[r2SCAN's bands fitted to HSE06's (with spin-orbit coupling)] wurtzite magnesium selenide: E_g of the adopted band structure in HSE06 with spin-orbit interaction = 3.56 eV
[r2SCAN's bands fitted to HSE06's (with spin-orbit coupling)] NaCuSe2 in No. 58, temperature: 600, bands: hse06, carriers: holes, doping: 19: E_g of the adopted band structure in HSE06 with spin-orbit interaction = 0.79 eV
[r2SCAN's bands fitted to HSE06's (with spin-orbit coupling)] ZnGa2GeN4 in No. 121: E_g of the adopted band structure in HSE06 with spin-orbit interaction = 2.99 eV
[r2SCAN's bands fitted to HSE06's (with spin-orbit coupling)] MgSn2O3 in No. 62: E_g of the adopted band structure in HSE06 with spin-orbit interaction = 1.62 eV